First-principles data

GGA-PBEsol gives orthorhombic Mg₂CdZn₂S₅ [Imm2] a low-frequency dielectric constant of 8.2.

PET-OMat-S (machine-learned potential) predicts that trigonal RuCoNiAl₆ [P3̄m1] (+1% isotropic strain within the (0001) plane) has an E_strain of 1.521 meV per atom and a mean in-plane stress (negative in compression) of 1.540 GPa.